First-principles data

| formula | symmetry | theory | result |
|---|---|---|---|
| Ca₂O(SO₄) | C2/m, monoclinic | HSE06 | computed least direct gap 5.03 eV; computed band gap with spin-orbit coupling 4.98 eV |
| Ba2PdAs3 | Fmmm | r2SCAN+rVV10 | computed band gap 0.00 eV |
| Hf5CoZn4 | P4/mmm | r2SCAN | nearest neighbours (Hf–Co) 2.77 Å; nearest neighbours (Hf–Zn) 2.83 Å |
| Ti₂Rh₅ZnB₂ | P4/mbm, tetragonal | r2SCAN | net moment 0.00 μB per atom |
| Sr₂Ta₅O₉ | P4/mmm, tetragonal | r2SCAN | resistivity times mean free path along worst axis 212 ×10⁻¹⁶ Ω m² |
| Ba2IrS | P21/m | r2SCAN+rVV10 | absorption of a small sphere in water (400 to 700 nm) 13 μm²/μm³; absorption of a small sphere in water (700 to 1350 nm) 6.0 μm²/μm³ |
| Sr₂PdRhO₆ | C2/m, monoclinic | r2SCAN | resistivity times mean free path along worst axis 576 ×10⁻¹⁶ Ω m²; spin polarisation of current -100 % |
| GdNiZn | P-62m, hexagonal | r2SCAN | plasma frequency 2.84 eV; rms Fermi velocity 2.83 ×10⁵ m/s; resistivity times mean free path 19.1 ×10⁻¹⁶ Ω m²; lowest plasma frequency 2.41 eV; highest plasma frequency 3.54 eV; resistivity times mean free path along best axis 13.4 ×10⁻¹⁶ Ω m² |
| antiperovskite Ce₃AlC | - | r2SCAN | absorption of a small sphere in water (400 to 700 nm) 18 μm²/μm³; absorption of a small sphere in water (700 to 1350 nm) 5.1 μm²/μm³ |
| TlBiPa₂O₈ | I-4, tetragonal | r2SCAN | electron density of states mass 4.7 m_e; effective density of conduction states at 300 K 2.6e+20 per cm³; distance to the next conduction band 0.78 eV; hole mass 0.96 m_e; hole density of states mass 2.3 m_e; effective density of valence states at 300 K 8.6e+19 per cm³ |
| CoTeSe₂ | P2₁/m, monoclinic | r2SCAN+rVV10 | electrons per atom (filled shells, Se 4p) 4.4; band centre from the Fermi level (filled shells, Se 4p) -3.49 eV |
| KLiGa₂Br₈ | R-3, rhombohedral | HSE06 | computed least direct gap 4.76 eV; computed band gap with spin-orbit coupling 4.59 eV; computed least direct gap with spin-orbit coupling 4.59 eV |
| Ba3Y2WO9 | P-3m1 | r2SCAN shifted to the HSE06 gap | refractive index at long wavelengths 2.04; electronic permittivity 4.15; refractive index at 589 nm 2.09; birefringence at long wavelengths 0.003; birefringence at 589 nm 0.004; Abbe number 28 |
| RaCa2MgSi2O8 | P-3 | r2SCAN | electrons per atom (filled shells, Si 3p) 0.9; band centre from the valence band top (filled shells, Si 3p) -3.59 eV; electrons per atom (filled shells, O 2p) 5.3; band centre from the valence band top (filled shells, O 2p) -2.06 eV |
| Ni₂RhSn₄ | R-3m, rhombohedral | r2SCAN | nearest neighbours (Ni–Sn) 2.56 Å; nearest neighbours (Ni–Rh) 2.66 Å; nearest neighbours (Rh–Sn) 2.70 Å |
| NiPtGe₂ | Pmn2₁, orthorhombic | r2SCAN | states at the Fermi level per eV per atom of its element (Ni 3d) 0.41; states at the Fermi level per eV per atom of its element (Pt 5d) 0.19; states at the Fermi level per eV per atom of its element (Ge 4s) 0.072; states at the Fermi level per eV per atom of its element (Ge 4p) 0.19 |